DFT results

Q: What does DFT (PBEsol) give for tetragonal MgAs2 (I4122)?
A: The c13 is 31.61 GPa, the c33 is 85.65 GPa, the c44 is 22.37 GPa and the VRH Poisson's ratio is 0.325.

Task: estimate the DFT (PBEsol) result for LiLaTe2 (P3m1).
Answer: c13 16.71 GPa, c33 39.77 GPa, c44 1.18 GPa and VRH Poisson's ratio 0.391

Q: What does hybrid DFT (HSE06) give for rhombohedral V2PtC (R3m)?
A: The c13 is 184.0 GPa, the c33 is 502.6 GPa, the c44 is 119.0 GPa, the VRH Poisson's ratio is 0.297, the v_L (polycrystal) is 6.330 km s⁻¹ and the aggregate shear-wave velocity V_S is 3.404 km s⁻¹.

Q: What does DFT (PBEsol) give for rhombohedral NaGeP (R3m)?
A: The c13 is 15.81 GPa, the c33 is 66.11 GPa, the c44 is 15.89 GPa, the VRH Poisson's ratio is 0.234, the v_L (polycrystal) is 4.927 km s⁻¹ and the aggregate shear-wave velocity V_S is 2.903 km s⁻¹.

Task: estimate the DFT (r2SCAN) result for rhombohedral ordered Sr2Ge0.5Sn0.5 (R-3m).
Answer: c13 18.61 GPa, c33 48.05 GPa, c44 22.17 GPa, VRH Poisson's ratio 0.237, v_L (polycrystal) 3.740 km s⁻¹ and aggregate shear-wave velocity V_S 2.195 km s⁻¹

Task: estimate the hybrid DFT (HSE06) result for Sc2SeS (R-3m).
Answer: c13 64.23 GPa, c33 165.4 GPa, c44 71.52 GPa, VRH Poisson's ratio 0.294, v_L (polycrystal) 5.995 km s⁻¹ and aggregate shear-wave velocity V_S 3.240 km s⁻¹

Q: What does DFT (PBEsol) give for trigonal MoSiN2 (P3m1)?
A: The c13 is 146.4 GPa, the c33 is 530.7 GPa, the c44 is 136.8 GPa, the VRH Poisson's ratio is 0.310, the v_L (polycrystal) is 8.434 km s⁻¹ and the aggregate shear-wave velocity V_S is 4.422 km s⁻¹.

Q: What does DFT (PBEsol) give for rhombohedral V2CO (R3m)?
A: The c13 is 175.5 GPa, the c33 is 543.9 GPa, the c44 is 70.61 GPa, the ħω_p (directional average) is 4.877 eV, the ab-plane unscreened plasma frequency is 5.233 eV and the ħω_p,c is 4.072 eV.

Q: What does DFT (PBEsol) give for rhombohedral YScAsTe (R3m)?
A: The c13 is 51.16 GPa, the c33 is 144.4 GPa, the c44 is 63.31 GPa, the ħω_p (directional average) is 2.966 eV, the ab-plane unscreened plasma frequency is 3.475 eV and the ħω_p,c is 1.498 eV.

Task: estimate the DFT (r2SCAN) result for trigonal YSc4GaN6 (P-3m1).
Answer: c13 94.77 GPa, c33 427.8 GPa, c44 117.7 GPa, VRH Poisson's ratio 0.245, v_L (polycrystal) 8.602 km s⁻¹ and aggregate shear-wave velocity V_S 4.999 km s⁻¹

Q: What does HISS give for tetragonal V2CuAl (P4/mmm)?
A: The c13 is 128.6 GPa, the c33 is 271.5 GPa, the c44 is 112.0 GPa and the VRH Poisson's ratio is 0.367.

Q: What does DFT (PBEsol) give for rhombohedral Ba2CuAu (R3m)?
A: The c13 is 8.48 GPa, the c33 is 21.87 GPa, the c44 is 4.49 GPa, the ħω_p (directional average) is 2.648 eV, the ab-plane unscreened plasma frequency is 2.726 eV and the ħω_p,c is 2.486 eV.

Task: estimate the DFT (PBEsol) result for rhombohedral NaBiSe2 (R3m).
Answer: c13 19.96 GPa, c33 67.54 GPa, c44 10.94 GPa, VRH Poisson's ratio 0.304, v_L (polycrystal) 3.162 km s⁻¹ and aggregate shear-wave velocity V_S 1.679 km s⁻¹

Task: estimate the hybrid DFT (HSE06) result for tetragonal MgZr2Ti (P4/mmm).
Answer: c13 39.29 GPa, c33 137.5 GPa, c44 53.45 GPa, VRH Poisson's ratio 0.238, v_L (polycrystal) 5.375 km s⁻¹ and aggregate shear-wave velocity V_S 3.151 km s⁻¹

Q: What does DFT (PBEsol) give for tetragonal Co4Al3Ge (P4/mmm)?
A: The c13 is 153.7 GPa, the c33 is 258.3 GPa, the c44 is 118.7 GPa, the maximum local spin moment is 0.538 Bohr magnetons, the VRH Poisson's ratio is 0.295 and the v_L (polycrystal) is 6.637 km s⁻¹.

Q: What does DFT (PBEsol) give for RbIrSe2 (R3m)?
A: The c13 is 35.51 GPa, the c33 is 79.55 GPa, the c44 is 27.30 GPa, the VRH Poisson's ratio is 0.275, the v_L (polycrystal) is 3.730 km s⁻¹ and the aggregate shear-wave velocity V_S is 2.079 km s⁻¹.

Task: estimate the DFT (r2SCAN) result for trigonal Sc2O2Se (P-3m1).
Answer: c13 88.91 GPa, c33 244.7 GPa, c44 91.17 GPa, VRH Poisson's ratio 0.265, v_L (polycrystal) 7.168 km s⁻¹ and aggregate shear-wave velocity V_S 4.056 km s⁻¹

Task: estimate the DFT (PBEsol) result for tetragonal MgGeN2 (I-42d).
Answer: c13 137.0 GPa, c33 176.9 GPa, c44 136.1 GPa, VRH Poisson's ratio 0.284, v_L (polycrystal) 7.720 km s⁻¹ and aggregate shear-wave velocity V_S 4.242 km s⁻¹

Task: estimate the DFT (r2SCAN) result for tetragonal MgTaNi2 (P4/mmm).
Answer: c13 69.18 GPa, c33 172.4 GPa, c44 51.48 GPa, VRH Poisson's ratio 0.294, v_L (polycrystal) 4.599 km s⁻¹ and aggregate shear-wave velocity V_S 2.483 km s⁻¹

Q: What does DFT (PBEsol) give for YGe2TaO8 (I-4m2)?
A: The c13 is 131.6 GPa, the c33 is 452.5 GPa, the c44 is 78.60 GPa, the VRH Poisson's ratio is 0.315, the v_L (polycrystal) is 6.998 km s⁻¹ and the aggregate shear-wave velocity V_S is 3.634 km s⁻¹.

Q: What does hybrid DFT (HSE06) give for tetragonal BaMn2PAs (I4mm) (remark: doubtful: it relaxed to a cell whose proportions differ from the given one's by over 8%)?
A: The c13 is 24.44 GPa, the c33 is 63.61 GPa, the c44 is 13.29 GPa, the maximum local spin moment is 4.492 Bohr magnetons, the VRH Poisson's ratio is 0.280 and the v_L (polycrystal) is 3.985 km s⁻¹.

Q: What does DFT (PBEsol) give for tetragonal TaZnGaAl (I-4m2)?
A: The c13 is 74.30 GPa, the c33 is 237.8 GPa, the c44 is 95.12 GPa, the ħω_p (directional average) is 4.496 eV, the ab-plane unscreened plasma frequency is 4.462 eV and the ħω_p,c is 4.564 eV.

Task: estimate the DFT (PBEsol) result for Sr2AgAs (R-3m).
Answer: c13 21.18 GPa, c33 26.95 GPa, c44 20.81 GPa, VRH Poisson's ratio 0.265, v_L (polycrystal) 3.229 km s⁻¹ and aggregate shear-wave velocity V_S 1.827 km s⁻¹

Q: What does DFT (PBEsol) give for tetragonal AgInSnS4 (I-4)?
A: The c13 is 23.80 GPa, the c33 is 44.52 GPa, the c44 is 21.96 GPa, the VRH Poisson's ratio is 0.270, the v_L (polycrystal) is 3.302 km s⁻¹ and the aggregate shear-wave velocity V_S is 1.853 km s⁻¹.